First-principles data

Within WC, Ga₂AlP₃(11-20) (space group P3m1) (d_slab = 3.9 Å) is found to have an electron affinity of 3.62 eV.

NaLiCl₂(110) (space group P4/mmm) (d_slab = 8.1 Å) was studied in DFT-HSE06, where its electron affinity equals 1.16 eV.

Within DFT-PBE, zinc blende CuCl(110) (space group F-43m) (d_slab = 3.8 Å) is found to have an electron affinity of 3.35 eV.

Within DFT-r2SCAN, Li₂PdO₂(010) (space group Immm) (d_slab = 7.6 Å) is found to have an electron affinity of 2.80 eV.

Within PBEsol+D3, the (110) surface of Li2SiO3 (space group Cmc21) (4.7 Å film) is found to have an electron affinity of 1.63 eV.

BaCdSbF(100) (space group P4/nmm) (d_slab = 9.1 Å) was studied in RPBE, where its electron affinity equals 2.19 eV.

A two-dimensional crystal of BN (space group P-6m2) (2-layer-thick film) was studied in revPBE (remark: doubtful), where its electron affinity equals 1.22 eV. Experimentally, BN (cubic, F-43m) has an electron affinity of -0.3 eV.

Within HSE06@PBE, a neutral Tl-on-Ga antisite in a sheet of TlGaSSe (36-atom cell) is found to have an electron affinity of 4.73 eV.

layered hexagonal AlN(0001) (d_slab = 18.8 Å) was studied in DFT-PBE, where its electron affinity equals 1.97 eV. In experiments on AlN (P63mc), the electron affinity is 1.9 eV.

LuF₃(0001) (space group P-3c1) (d_slab = 10.3 Å) was studied in DFT-PBE, where its electron affinity equals 2.09 eV.

Within rSCAN, the (11-20) surface of GaAlN2 (space group R3m) (7.9 Å film) is found to have an electron affinity of 3.72 eV.

Within DFT-PBEsol, orthorhombic Cd₂SnO₄(010) (d_slab = 5.0 Å) is found to have an electron affinity of 4.77 eV.